DFT results

crystal & symmetry & experiment & theory & result \\
\hline
KGdI4 (potassium gadolinium iodide) & P2/m, monoclinic & - & hybrid DFT (HSE06) & calculated Eg^dir 3.57 eV; density ρ 4.02 g/cm³ \\
Tl4BeAl4Si2S13 & I-4c2, tetragonal & - & DFT (r2SCAN) & calculated Eg^dir 3.36 eV \\
CuV2O6 (copper vanadium oxide) & P-1, triclinic & - & r2SCAN+U+rVV10 & calculated Eg^dir 1.18 eV \\
Tl2Bi4PtO8 (thallium bismuth platinum oxide) & P-1, triclinic & - & HSE06+D3 & calculated Eg^dir 2.64 eV; calculated band gap in the presence of spin-orbit coupling 1.95 eV; density ρ 9.81 g/cm³; formation energy with respect to competing phases 70 meV atom⁻¹ \\
KLi2Ba2H5Cl2 & I4/mmm & - & hybrid DFT (HSE06) & calculated Eg^dir 4.53 eV \\
LiVSiO4 & Pnma, orthorhombic & - & hybrid DFT (HSE06) & calculated Eg^dir 3.06 eV; density ρ 3.60 g/cm³; formation energy with respect to competing phases 24 meV atom⁻¹ \\
NaY3SiS7 & P63, hexagonal & - & hybrid DFT (HSE06) & calculated Eg^dir 3.34 eV \\
Mg2PCl & I-42d & - & hybrid DFT (HSE06) & calculated Eg^dir 2.90 eV \\
Bi2Mo3O12 & P21/c & band gap = 2.88 eV & hybrid DFT (HSE06) & calculated Eg^dir 3.72 eV \\
Ca3Mg3Te2O12 & Ia-3d, cubic & - & DFT (r2SCAN) & calculated Eg^dir 3.92 eV \\
PbTiSnO6 (lead titanium tin oxide) & P42nm, tetragonal & - & hybrid DFT (HSE06) & calculated Eg^dir 2.99 eV \\
TlBiSi2O6 & P-1, triclinic & - & DFT (r2SCAN) & calculated Eg^dir 3.75 eV \\
zircon-type HfSiO4 & - & density = 6.97 g/cm³ (hafnon (zircon type)) & hybrid DFT (HSE06) & calculated Eg^dir 7.61 eV; density ρ 6.94 g/cm³; formation energy with respect to competing phases -22 meV atom⁻¹ \\
AgF & P63/mmc & AgF (Fm-3m): smallest direct gap = 4.63 eV (single crystal, direct transition at zone centre) & DFT (r2SCAN) & calculated Eg^dir 0.67 eV \\
GeWO4 & P213 & - & hybrid DFT (HSE06) & calculated Eg^dir 5.11 eV; density ρ 4.62 g/cm³; formation energy with respect to competing phases 78 meV atom⁻¹ \\
NaLaTa2O7 (sodium lanthanum tantalum oxide) & Imma, orthorhombic & - & hybrid DFT (HSE06) & calculated Eg^dir 3.29 eV \\